Calculated properties

r2SCAN predicts that VMoPd4 in P4/mmm has a Drude plasma energy ħΩ_p of 4.69 eV, a root-mean-square Fermi velocity of 4.51 ×10⁵ m/s, a ρ_0λ product of 11.2 ×10⁻¹⁶ Ω m², a lowest plasma frequency ω_p of 2.81 eV, an ω_p,max of 5.39 eV and a best-axis ρλ of 8.62 ×10⁻¹⁶ Ω m².
r2SCAN gives Li2RhCl6 in P21/c an E_form of -1.27 eV per atom.
r2SCAN gives Pd5GeP in P4/mmm an E_form of -0.46 eV per atom.
HSE06 predicts that NbS2I2 in P-1 has a calculated direct gap E_g^dir of 2.26 eV, a calculated band gap including spin-orbit coupling of 2.16 eV and a calculated smallest direct gap including spin–orbit coupling (SOC) of 2.22 eV.
r2SCAN gives Ca3AgIn2 in Cmmm a Drude plasma energy ħΩ_p of 5.45 eV, a root-mean-square Fermi velocity of 7.85 ×10⁵ m/s, a ρ_0λ product of 13.8 ×10⁻¹⁶ Ω m², a lowest plasma frequency ω_p of 5.12 eV, an ω_p,max of 5.81 eV and a best-axis ρλ of 11.7 ×10⁻¹⁶ Ω m².
r2SCAN gives Y2Ag3Sn in Fmmm a DOS(E_F) (with SOC) of 0.57 per eV per atom.
r2SCAN+U predicts that Cu3Fe2(SeO3)6 in P21/c has an E_form of -1.03 eV per atom.
r2SCAN gives ilmenite-type MgSnO3 in R-3 a density-of-states mass of conduction electrons of 0.32 m0, a N_c at room temperature of 4.6e+18 cm⁻³, an E_CB2 − E_CB1 of 3.20 eV, a m_h of 2.7 m0, a hole DOS mass m_dh of 9.0 m0 and a valence band effective density of states N_v at room temperature of 6.8e+20 cm⁻³.
r2SCAN+rVV10 gives C5H5N5O5 in C2/c an avg. Bader vol. (C) of 7.6 Å³, an avg. Bader vol. (H) of 2.9 Å³, an avg. Bader vol. (O) of 14.8 Å³ and an avg. Bader vol. (N) of 10.3 Å³.
HSE06 predicts that MgV2O2F6 in P1 has a calculated direct gap E_g^dir of 3.13 eV.
r2SCAN predicts that Sr2CeZrO6 in P21/c has a volume per atom of 14.9 Å3/atom.
r2SCAN gives MgAg4 in C2/m a volume per atom of 17.5 Å3/atom.
r2SCAN+rVV10 predicts that C16H18N4Na2O12V2 in P-1 has a volume per atom of 9.9 Å3/atom.
r2SCAN predicts that Ca2Pd4InSn3 in P-4m2 has a 11 component of the elastic stiffness tensor in Voigt notation of 104 GPa, a 12 component of the elastic stiffness tensor in Voigt notation of 59.5 GPa, a 13 component of the elastic stiffness tensor in Voigt notation of 83.0 GPa, a 33 component of the elastic stiffness tensor in Voigt notation of 121 GPa, a 44 component of the elastic stiffness tensor in Voigt notation of 13.8 GPa and a 66 component of the elastic stiffness tensor in Voigt notation of 19.8 GPa.
r2SCAN gives CoNi7 in P-6m2 a volume per atom of 10.6 Å3/atom.
r2SCAN+U gives LiMnGeO4 in Imma an effective mass of holes in the c direction of 1.3 m0, a m_h* (∥ b) of 2.2 m0 and an effective mass of holes in the a direction of 4.7 m0.
r2SCAN gives Sr3IrGe3 in Cmcm a reflectance at 450 nm of 41 %, a reflectance at 550 nm of 45 %, a reflectance at 633 nm of 45 % and a reflectance at 650 nm of 44 %.
r2SCAN + spin-orbit coupling gives BaNiN3 in C2/m a VB spin splitting of 0.00 meV, a spin-splitting coefficient α_VB of 0.00 eV Å, a conduction-band spin splitting of 0.00 meV and a conduction-band spin-splitting constant α of 0.00 eV Å.
r2SCAN predicts that MnCo2 in P-3m1 has a zz component of the Mn electric-field-gradient tensor in its principal axis system of 0.99 ×10²¹ V/m², an electric field gradient asymmetry η at the manganese nucleus of 0.00, a Mn NQCC (absolute value) of 7.93 MHz, a highest pure quadrupole resonance frequency of manganese of 2.38 MHz, a zz component of the Co electric-field-gradient tensor in its principal axis system of 1.53 ×10²¹ V/m² and an electric field gradient asymmetry η at the cobalt nucleus of 0.00.
HSE06 gives YMoN3 in P21/m a calculated electronic band gap of 1.82 eV.
r2SCAN+U+rVV10 predicts that K2AgFeCl6 in P21/c has an energy above hull (E_hull) of 0.0 meV/atom and a mass density of 3.09 g/cm^3.
r2SCAN+rVV10 gives CsKTl2Cl8 in I-4 an electron effective mass m* of 0.86 m0.
r2SCAN predicts that V5Mo in P-3m1 has a free-carrier plasma energy without interband screening of 4.32 eV, a lowest principal unscreened plasma frequency of 4.13 eV, a lowest volume plasmon energy E_p of 10.42 eV, a solar absorptance of an opaque sample of 36 %, a visible transmittance T_vis at a film thickness of 10 nm of 17 % and a width of the hyperbolic frequency range of 0.00 eV.
r2SCAN gives Co4GaSe8 in F-43m a calculated electronic band gap of 0.00 eV.